Computed values

Within RPBE//rev-vdW-DF2, the reaction Ti(CH3)2Cp2* → Ti(cyclo[CCHCHCHCH])(CH3)2(Cp)* + H* on Al-terminated Al3Ti(110) precovered with 2.7 CH3CH(CH2)CH3 per nm² (cell cross-section 1.87 nm^2) (remark: the barrier may be too high, as the path starts above the reactants' lowest state; the clean surface's value is doubtful) is found to have an E<sub>TS</sub>(covered) − E<sub>TS</sub>(clean), both relative to the gas phase of 1.25 eV.
A N interstitial (N<sub>i</sub>) in monoclinic Ga<sub>2</sub>O<sub>3</sub> (charge +1, spin 1, about Cs symmetry, nucleus: O with 3 Ga at 1.84 to 1.94 Å, 3.4 Å from the atom with the most spin, mean of 2 alike) was studied in r²SCAN on HSE06 geometries, where its oxygen-17 quadrupole coupling constant (QCC) equals 5.57 MHz and its local spin population from Voronoi analysis equals 0.019 electrons.
Within rev-vdW-DF2, one Sb-for-Si substitution 3.0 Å deep in NiSi<sub>2</sub>(111) with Si termination is found to have a Sb height above the topmost atoms of the clean surface of -2.92 Å, a distance of Sb from the ideal lattice position of 0.12 Å, a shortest d(Sb–Ni) of 2.48 Å, a shortest d(Sb–Si) of 2.82 Å, an AIM atomic charge q_Sb of 0.35 e and a largest host-lattice atomic displacement u<sub>max</sub> of 0.29 Å.
Within r²SCAN+rVV10 with PBEsol's Born charges and ε∞, rutile TiO2 with 2 Al for Ti and 1 O vacancy in 16 formula units (lowest arrangement found, (110) film strained 50% of the way to the lattice of IrO2, space group Cm, the ideal rutile cell's axes a ≤ b, single domain at 0 K and fixed strain) (remark: this method missed its lab check; the rutile cell can't hold a distortion that may lower it; for one orientation of the dopants; the cell is polar, so this may be a frozen ferroelectric's response; undoped rutile TiO2 comes out much too soft) is found to have an avg. static dielectric constant κ of 79.1, a static ε<sub>r</sub> perpendicular to the film surface of 71.2, a static relative permittivity along the a axis of 72.3, a static relative permittivity along the b axis of 72.3 and a c-axis static κ of 92.7.